Computed values

intermetallic Sc3CoRu2Sn3 (space group P-62m, hexagonal) by DFT (r2SCAN) → interband ε2 (0.5 eV) 51, interband ε2 (0.75 eV) 23, interband ε2 (1 eV) 19, interband ε2 (1.25 eV) 23, interband ε2 (1.5 eV) 22, interband ε2 (2 eV) 18
intermetallic Ti3Ni3Pd (space group P63/m, hexagonal) by DFT (r2SCAN) → interband ε2 (0.5 eV) 59, interband ε2 (0.75 eV) 49, interband ε2 (1 eV) 34, interband ε2 (1.25 eV) 26, interband ε2 (1.5 eV) 28, interband ε2 (2 eV) 28
La5Ga5Al2 (space group C2/m) by DFT (r2SCAN) → interband ε2 (0.5 eV) 53, interband ε2 (0.75 eV) 38, interband ε2 (1 eV) 31, interband ε2 (1.25 eV) 27, interband ε2 (1.5 eV) 23, interband ε2 (2 eV) 20
Ni5PtZn2 (space group Cmmm) by DFT (r2SCAN) → interband ε2 (3 eV) 9.9, interband ε2 (5 eV) 6.9